First-principles data

With DFT (PBEsol), we obtain for the (001) surface of rock-salt InN [Fm-3m] (16.3 Å film) (remark: doubtful) a work function of 4.29 eV.
With DFT (PBE), we obtain for a (110) slab of Pd (roughly 8 Å in thickness, outermost Pd sites occupied by Pt) a work function of 5.36 eV.
With DFT (PBEsol), we obtain for a (001) slab of Sc-Ag compound ScAg2 (roughly 14 Å in thickness, outermost Ag sites occupied by Au) a work function of 4.93 eV.
Calculations on the (110) surface of rock-salt ZrN [Fm-3m] (9.7 Å film) with DFT-LDA yield a work function of 2.59 eV. Measurements on ZrN (Fm-3m) find a work function of 3.9 eV.
Calculations on a 2D sheet of HfSeTe [P3m1] (2L) with DFT-LDA (remark: doubtful) yield a work function of 5.11 eV.
With DFT (PBE), we obtain for the (11-20) surface plane of MoP (molybdenum phosphide) [P-6m2] (t_film = 8.0 Å) a work function of 4.62 eV.
Calculations on a (11-20) slab of WC (tungsten carbide) (~9 Å thick) with optB88-vdW yield a work function of 4.90 eV.
With DFT (PBEsol), we obtain for the (010) surface plane of TiNbGe2 (titanium niobium germanide) [Cmmm] (t_film = 9.4 Å) a work function of 3.82 eV.